DFT results

compound, case, functional, remark, atoms-in-molecules (AIM) charge of the reacting Al atom at the transition state [e], atoms-in-molecules (AIM) charge of the reacting H atom at the transition state [e]
OH-terminated amorphous Al2O3 (7.2 OH nm⁻²), "reaction C3H9OSi* + H* → C3H10OSi at a full inhibitor layer of hexamethyldisilazane (bound by SiMe3(NHSiMe3) + H* → SiC3H9* + SiC3H11N; 2.7 per nm²), 1.11 nm² surface unit cell", r2SCAN+rVV10, one patch of a glass that a learned potential made; the slab has a lower form, 2.59, 0.64